Computed values

When CS14 (#166) (pressurized to 1.5 GPa) is calculated with HSE06+D3, the theoretical Eg is 3.5 eV.
When Rb3AlGa2Bi3H3 (#146) is calculated with HSE06, the theoretical Eg is 0.6 eV.
When SnGe2S6 (#43) is calculated with RS-DDH, the theoretical Eg is 4.0 eV.
We ran HSE06 on NiSn (#198) and found that its theoretical Eg is 0.0 eV.
We ran WC on Ta2V2GeSi (P4mm) and found that its theoretical Eg is 0.0 eV.
When SrSnS2 (#166) is calculated with DD-r²SCANH, the theoretical Eg is 2.1 eV.
We ran mTASK on SrCaZnN2 (#107) and found that its theoretical Eg is 2.1 eV.
We ran HSE06 on MgCuF4 (#14) and found that its theoretical Eg is 4.7 eV.
We ran PBEsol+D3(BJ) on Ba2Sr2AsSbI2 (#10) (in the unit cell of Ba2Sr2AsSbBr2) and found that its theoretical Eg is 1.0 eV.
When Co4Ga3Ge (#123) is calculated with HSE06, the theoretical Eg is 0.0 eV.
When ordered Mg0.5Zn0.5GeAs2 (#7) is calculated with r²SCAN+rVV10, the theoretical Eg is 0.9 eV.
When Sc3Pb (Pm-3m) is calculated with HSE06, the theoretical Eg is 0.0 eV.
When Sr2AuP (#166) is calculated with r²SCAN+D3(BJ), the theoretical Eg is 0.6 eV.
We ran AM05 on Ru2C (Pnnm) and found that its theoretical Eg is 0.0 eV.
We ran PBEsol on Ca2Pd2Sn (#71) and found that its theoretical Eg is 0.0 eV.
We ran DD-RSH-CAM+SOC on Ba2Ag5YSe5S (Cm) and found that its theoretical Eg is 2.2 eV.